Simulation summary

Crystal	Space group	Case	Method	Remark	Result
the gas-phase dissociative electron attachment e⁻ + GeOF2 → GeF2 + O⁻	-	-	CCSD(T)//ωB97X-D3(BJ)	not checked against measurements	thermochemical threshold energy at 0 K 1.64 eV
free-standing (111) slab of polar orthorhombic (Pca21) ZrO₂ with 5 cation layers	-	polar axis ∥ c, 4 O removed and 4 NH put in instead at each surface of a 46 Å² cell	r2SCAN+rVV10	not checked against measurements; includes the effect of the field from its faces' net charge	excess stress per face along the cell's 7.17 Å edge (positive if tensile) 0.82 N/m; excess stress per face perpendicular to the cell's 7.17 Å edge (positive if tensile) 2.02 N/m; magnitude of the shear excess stress per face along the cell's 7.17 Å edge 0.15 N/m
amorphous Ga2O3	-	Ga atom (neighbours O at 1.85, 1.90, 1.93, 1.96 and 2.13 Å; nearest metal Ga at 2.78 Å; 4.44 Å from the defect) at an O vacancy (charge +1; the missing O was bonded to 2 Ga; nearest metals Ga at 1.8 Å, Ga at 1.9 Å, Ga at 2.6 Å, Ga at 3.6 Å and Ga at 3.6 Å)	r2SCAN	not checked against measurements; a learned potential made the glass; the structure isn't a minimum in HSE06; this method's Ga and In couplings were 30 to 70% too small in two measured radicals; the isotropic part lacks core polarization; this form is never the stable one in HSE06	isotropic ⁶⁹Ga hyperfine coupling 43.8 MHz; principal ⁶⁹Ga hyperfine value (smallest in size) 42.6 MHz; principal ⁶⁹Ga hyperfine value (middle in size) 43.0 MHz; principal ⁶⁹Ga hyperfine value (largest in size) 45.9 MHz
beta-silicon nitride	-	V(N), charge +2, spin 1/2, on the N site with 3 Si at a mean 1.73 Å, about Cs symmetry, nucleus: Si with 3 N at 1.68 Å, with the most spin	HSE06	this charge is never the stable one; the isotropic part lacks core polarization	principal ²⁹Si hyperfine value (smallest in size) -78.9 MHz; principal ²⁹Si hyperfine value (middle in size) -79.2 MHz; principal ²⁹Si hyperfine value (largest in size) -122 MHz
monoclinic HfO2	P21/c	In on Hf's site next to interstitial H, charge 0, C1 symmetry	HSE06 at r2SCAN's lattice	-	bond length H-O (at the defect) 0.971 Å; distance H···O (to the nearest acceptor that the defect's H faces) 1.985 Å
gaseous TiF4(py)⁺	-	doublet, in loosely held pieces, cation of: tetrafluoro(pyridine)titanium	ωB97X-D3(BJ)	-	zero-point energy 2.669 eV
single gas-phase pair of neutral Si and Zr atoms	-	most stable electronic state found within the spin-unrestricted approach	scalar-relativistic ωB97M-V	unlike r2SCAN's	net number of unpaired spins (1.4 Å apart) 0.00; net number of unpaired spins (1.5 Å apart) 0.00
lead	No. 225	surface step with line direction [011] on the (100) plane, mean for Pb atoms coordinated by 8 atoms within 4.18 Å, non-reconstructed (9 1̄ 1) vicinal with single-height steps separating terraces of width 15.7 Å	PBEsol	-	outward displacement from the bulk site (normal to the vicinal surface) -0.03 Å; mean change in its bond lengths from the bulk -1.5 %
NH₂ adlayer on Si-terminated MnP-type RhSi(011) (b < a < c)	-	slab cell with a surface area of 1.58 nm²	rev-vdW-DF2	-	work function (0.6 per nm²) 4.63 eV; mean Bader charge per adsorbate (0.6 per nm²) -0.72 e; work function (2.5 per nm²) 4.11 eV; mean Bader charge per adsorbate (2.5 per nm²) -0.70 e; work function (5.1 per nm²) 3.89 eV; mean Bader charge per adsorbate (5.1 per nm²) -0.73 e
the reaction CH2CHCHCH2* → CH2CHCCH2* + H* on Ir(211)	-	-	RPBE//rev-vdW-DF2	not checked against measurements	reaction energy (each species adsorbed separately) 0.36 eV
gas-phase reaction e + NiH₂ → NiH + H⁺ + 2e	-	-	PBE0-D3(BJ)//ωB97X-D3(BJ)	not checked against measurements; a ground state's spin is unsure	thermochemical threshold energy at 0 K 15.59 eV
dimerized Ge(100)-(2×1) with one terminal Ge-H bond per dimer atom	-	etch step (*Ge)2(*GeH)GeF + HCl(g) → (*Ge)(*GeH)GeClF + *GeH (HCl breaking the Ge-Ge back bond), A_cell = 1.28 nm²	HSE06-D3(BJ)//r2SCAN+rVV10 with a ωB97M-V cluster correction	not checked against measurements	adsorption energy before reaction (negative if bound) -0.41 eV; reaction energy (from the separated reactants to the product) -0.10 eV
wurtzite beryllium oxide	No. 186	Hᵢ-Hᵢ, minimum-energy configuration at every charge state	HSE06	the pair may not be bound; not checked against measurements	relaxation volume (charge +2, Fermi level at the valence band top) 8.9 Å³; relaxation volume (charge +2, Fermi level at the conduction band bottom) 24.9 Å³; slope of the formation energy with tensile biaxial strain in the (001) plane (charge +2, Fermi level at the valence band top) -56 meV/%; slope of the formation energy with tensile strain under uniaxial stress along [100] (charge +2, Fermi level at the valence band top, minimum over orientations) -33 meV/%; slope of the formation energy with tensile strain under uniaxial stress along [100] (charge +2, Fermi level at the valence band top, maximum over orientations) -15 meV/%
MgO	Fm-3m	Al on Mg's site	r2SCAN with HSE06 band edges	this method missed its lab check	highest stable charge 1 e; lowest stable charge 0.00 e
TiN	Fm-3m	free-standing 4.02 nm thick (100) film, 19 atomic layers	PBEsol on rescaled r2SCAN geometries	this method missed its lab check on elements' work functions	work function 2.97 eV
dimerized Si(100)-(2×1) surface saturated with one H atom per dimer atom	-	reaction AcOH → OAc* + H* (by O-H scission, opening one of the surface's Si-Si bonds; AcOH = acetic acid), in-plane cell area 1.18 nm²	r2SCAN+rVV10	-	H-Si distance at the transition state (a bond that the reaction forms) 2.28 Å; O-Si distance at the transition state (a bond that the reaction forms) 1.86 Å; O-H distance at the transition state (a bond that the reaction breaks) 1.02 Å; Si-Si distance at the transition state (a bond that the reaction breaks) 3.12 Å; lower bound on the transition state's imaginary frequency 135 cm-1